DFT results

Crystal	Space group	System	Theory	Remark	Result
Ca5Mg	P4/mmm	(110) surface, 5.6 Å film	GGA-PBEsol	doubtful	DOS within ~0.2 eV of E_F 1.184 states/eV per atom
TiNbSb	I4mm	-	GGA-PBEsol	-	bulk modulus B 152 GPa
ScNbO4	I41/a	-	GGA-PBEsol	-	cell length a 4.980 Å; unit-cell edge length c 10.41 Å; D_calc 5.195 g/cm^3; average distance from each atom to its closest neighbor 1.930 Å; mean Nb–neighbor distance (4 nearest neighbors) 1.886 Å
ScPd2Zn3	P6/mmm	-	LAK	-	E_f -0.51 eV per atom